Calculated properties

quartz (silicon dioxide) (#154), V_{Si}-H_{i} associate, N↑ − N↓ equivalent to 1 μB at q = -2 and 0 μB at q = -3, higher-lying local minimum at q = -2 / r²SCAN (remark: one charge is never the lowest (negative U); an unsure charge correction; such barriers missed their lab check, and real ones can be far lower) / classical barrier for electron capture at charge state -2 (configuration-coordinate diagram) 0.89 eV / non-radiative electron-capture barrier by Marcus theory, starting from charge state -2 1.55 eV